the gas-phase dissociative electron attachment e⁻ + Al(OiPr) → Al + OiPr⁻ was studied in ωB97M-V//ωB97X-D3(BJ) (remark: not checked against measurements), where its 0 K thermochemical threshold energy equals 3.42 eV. the gas-phase dissociative electron attachment e⁻ + GaMe(NiPr2) → Ga(NiPr2) + CH3⁻ was studied in B2GP-PLYP-D3(BJ)//ωB97X-D3(BJ) (remark: not checked against measurements), where its 0 K thermochemical threshold energy equals 1.06 eV.